InGaZnO<sub>4</sub> with an amorphous structure, Ga atom (bonded to 4 O; to 5 O without the defect; 2.06 Å from the defect) at an O vacancy (charge +2; the missing O was bonded to 1 In, 1 Ga and 2 Zn; nearest metals Zn at 1.9 Å, Ga at 2.1 Å, Zn at 2.5 Å, In at 3.0 Å and Ga at 3.1 Å) by DFT-r2SCAN (remark: not checked against measurements; a learned potential made the glass; without the cell's charged background, about 0.2 eV higher per unit of positive charge; with the core hole its sign may differ) => initial-state Ga 1s core-level binding energy shift relative to the Ga average in the defect-free film 0.18 eV, Ga 1s binding energy shift in the initial-state approximation, relative to the same atom without the defect 0.28 eV